Calculated properties

Q: What does HSE06 on r2SCAN geometries give for an H atom (neighbours Zn at 1.63 Å (which has 2 O), Zn at 1.69 Å (3 O); nearest O at 2.59 and 2.66 Å) at an O vacancy holding one H (charge 0; as H on metal; the missing O was bonded to 1 Ga and 3 Zn; nearest metals Zn at 1.6 Å, Ga at 1.8 Å, Zn at 2.2 Å, Zn at 2.7 Å and Zn at 3.5 Å) in amorphous indium gallium zinc oxide with an atomic ratio of In:Ga:Zn = 1:3:6 (remark: a learned potential made the glass; this form is never the stable one in HSE06)?
A: The integrated s spin density within the atom's PAW sphere is 0.038 electrons.

Task: estimate the DFT (r2SCAN) result for a Zn atom (bonded to 4 O; 3.45 Å from the defect) at an O vacancy holding one H (charge +1; as H on metal; the missing O was bonded to 2 Ga and 1 Zn; nearest metals Ga at 1.8 Å, Ga at 2.7 Å, Zn at 3.0 Å, Zn at 3.5 Å and Ga at 3.6 Å) in a-Ga-Zn-O (cation ratio Ga:Zn = 1:1) (remark: not checked against measurements; a learned potential made the glass; without the cell's charged background, about 0.2 eV higher per unit of positive charge; with the core hole its sign may differ).
Answer: Zn 1s XPS binding energy shift (initial-state approximation) referenced to the mean of all Zn sites in the defect-free film -0.15 eV and defect-induced initial-state shift in the Zn 1s binding energy of the same atom -0.01 eV